DFT results

Formula & Symmetry & Case & Theory & Ionization energy [eV] & experiment \\
\hline
SiO$_2$ (001) surface & P2$_1$/c, No. 14 & film thickness 12.3 Å & optB86b-vdW & 8.4 & SiO2 (amorphous): ionisation energy 9.4 eV \\
BaGaGeH (11$\bar{2}$0) surface & P3m1, No. 156 & film thickness 10.8 Å & DFT (LDA) & 3.7 & - \\
HgZn$_2$Te$_3$ (010) surface & Imm2, No. 44 & film thickness 13.2 Å & DFT-HSE06 & 5.5 & - \\
MgAs2 & - & (001) film, about 8 Å thick & HISS & 5.0 & - \\
LiBaGaP2 & C2/m & (100) surface, 10.8 Å film & DFT-PBEsol & 3.3 & - \\
Li$_2$ZrO$_3$ (100) surface & Cmmm, No. 65 & film thickness 4.2 Å & DFT (LDA) & 6.1 & - \\
K$_6$AsBi (11$\bar{2}$0) surface & P$\bar{6}$m2, No. 187 & film thickness 5.9 Å & DFT-PBEsol & 2.1 & - \\
Rb$_2$SrSnTe$_4$ (001) surface & I$\bar{4}$2m, No. 121 & film thickness 11.9 Å & DFT (LDA) & 5.2 & - \\